When a two-dimensional crystal of Ga2SeS in #156 (1 layer) is calculated with PET-MAD-S 1.6+D3(BJ) (machine-learned potential), the energy of cleavage is 0.3 J/m2.

When tantalum incorporated on the titanium sublattice (Ta_Ti) in TiSi (titanium monosilicide) in #65 (1 in 16) is calculated with r²SCAN, the ΔE_sub is 0.6 eV.